crystal	case	theory	remark	d33,f (clamped film, along c) [pm/V]
La–Si co-doped polar o-phase ZrO2 (Pca2_1) with La on 6.25% and Si on 3.12% of cation sites, compensated by vacancies on 1.56% of O sites	σ = 0, Zr29La2SiO63 SQS (one configuration), monodomain, direction 1 = longest axis, direction 3 = +P defined from the fluorite structure	r2SCAN	not checked against measurements; the polar phase is strongly distorted	-5.24